Computed values

According to LDA, AuCu [Pm-3m] (+2.4% biaxial strain in the (001) plane) has a N(E) within ~0.2 eV of E_F of 0.310 states/eV per atom and a mean carrier speed at the Fermi energy of 10.43 10⁵ m/s. According to r2SCAN, orthorhombic CCrN4Zr4 [Imm2, #44] has a N(E) within ~0.2 eV of E_F of 0.281 states/eV per atom, a degree of spin polarisation around E_F of -1.75 % and a largest atomic spin magnetic moment of 2.782 Bohr magnetons.